Q: What does r²SCAN+rVV10//rev-vdW-DF2 give for the reaction RhCp(CO)2* → Rh(CO)2* + (Cp)* on Rh(111) precovered with 3.8 NH per nm² (1.57 nm² cell) (remark: the same calculation in rev-vdW-DF2 missed its lab check on clean surfaces' barriers; DFT didn't follow the whole path; the slab's lower magnetic state isn't used; the clean surface's value is doubtful; it binds differently on the clean surface)?
A: The energy of the transition state less that on the clean surface, both relative to the gas is 0.28 eV.

Task: estimate the RPBE//rev-vdW-DF2 result for Mo–F bond scission in MoF* to give Mo* and F* on C-modified Mo(110) (8.9 C adatoms per nm²) (1.12 nm² cell) (remark: the layer has a lower arrangement that the search missed; the barrier may be too high, as the path starts above the reactants' lowest state; the surface itself rearranges; the layer rearranges into a higher form than its reference, and a lower one may exist; may include a further rebuilding of the surface; the barrier may be too low, as DFT didn't follow the whole path).
Answer: energy of the transition state less that on the clean surface, both relative to the gas -0.92 eV

Task: estimate the RPBE//rev-vdW-DF2 result for the reaction HCOOH* → HCO* + OH* on Ru(0001) precovered with 1.9 (EtCp) per nm² (1.59 nm² cell) (remark: the clean surface's cell may differ in width).
Answer: energy of the transition state less that on the clean surface, both relative to the gas 0.27 eV

Task: estimate the r²SCAN+rVV10//rev-vdW-DF2 result for the reaction Al(C2H5)3* → Al(C2H5)2* + C2H5* on Al-terminated θ-CuAl2(001) precovered with 2.2 dmap per nm² (1.83 nm² cell, dmap: 1-dimethylamino-2-propoxide) (remark: the same calculation in rev-vdW-DF2 missed its lab check on clean surfaces' barriers; the layer rearranges into a higher form than its reference, and a lower one may exist; it binds differently on the clean surface; the clean surface's cell may differ in width).
Answer: energy of the transition state less that on the clean surface, both relative to the gas 1.41 eV

Task: estimate the optB88-vdW//rev-vdW-DF2 result for H2(ads) → 2 H(ads) on Ir(111) covered with 5.8 CO nm⁻² (1.03 nm² cell) (remark: the same calculation in rev-vdW-DF2 missed its lab check on clean surfaces' barriers; the saddle is mainly another motion than the bond's breaking; the clean surface's value is doubtful).
Answer: energy of the transition state less that on the clean surface, both relative to the gas 0.04 eV

Task: estimate the r²SCAN+rVV10//rev-vdW-DF2 result for the reaction Ti(N(CH3)2)2Cl2* → Ti(N(CH3)2)Cl2* + N(CH3)2* on Si-terminated C54-TiSi2(111) precovered with 17.6 Si per nm² (1.36 nm² cell) (remark: the same calculation in rev-vdW-DF2 missed its lab check on clean surfaces' barriers; the layer has a lower arrangement that the search missed; the saddle has no imaginary mode on a rigid slab; counts from the reactant's rearranged layer; the search may have missed a lower arrangement of the layer; DFT didn't follow the whole path; it binds differently on the clean surface).
Answer: energy of the transition state less that on the clean surface, both relative to the gas 0.90 eV

Q: What does rev-vdW-DF2 give for SiH3Cl(ads) → SiH3(ads) + Cl(ads) on tetragonal MoSi2(112) (Si termination, Si precoverage 16.9 nm⁻²) (1.24 nm² cell) (remark: this method missed its lab check on clean surfaces' barriers; the layer has a lower arrangement that the search missed; the surface itself rearranges; counts from the reactant's rearranged layer; it binds differently on the clean surface)?
A: The energy of the transition state less that on the clean surface, both relative to the gas is 0.26 eV.

Task: estimate the rev-vdW-DF2 result for the reaction SiH4* → SiH3* + H* on Ni-terminated δ-Ni2Si(100) (axes b < a < c) precovered with 1.9 (EtCp) per nm² (1.57 nm² cell) (remark: this method missed its lab check on clean surfaces' barriers; the clean surface's cell may differ in width; the top lies below the separated reactants or products).
Answer: energy of the transition state less that on the clean surface, both relative to the gas 0.31 eV

Q: What does RPBE//rev-vdW-DF2 give for the reaction Ni(PF3)4* → Ni(PF3)3* + PF3* on Al/Ni-terminated NiAl(110) precovered with 4.9 Al(CH3) per nm² (1.64 nm² cell) (remark: only an estimate, as no saddle converged; the clean surface's cell may differ in width)?
A: The energy of the transition state less that on the clean surface, both relative to the gas is 0.59 eV.

Q: What does rev-vdW-DF2 give for the reaction H2* → 2 H* on Ni/Si-terminated NiSi(111) precovered with 5.2 H per nm² (1.16 nm² cell) (remark: this method missed its lab check on clean surfaces' barriers; the layer rearranges into a higher form than its reference, and a lower one may exist; the search may have missed a lower arrangement of the layer; it binds differently on the clean surface)?
A: The energy of the transition state less that on the clean surface, both relative to the gas is 0.38 eV.

Task: estimate the rev-vdW-DF2 result for the reaction Al(C2H5)3* → Al(C2H5)2* + C2H5* on Al-terminated RuAl(100) precovered with 15.8 O per nm² (1.07 nm² cell) (remark: this method missed its lab check on clean surfaces' barriers; the surface itself rearranges; may include a further rebuilding of the surface; it binds differently on the clean surface).
Answer: energy of the transition state less that on the clean surface, both relative to the gas -0.96 eV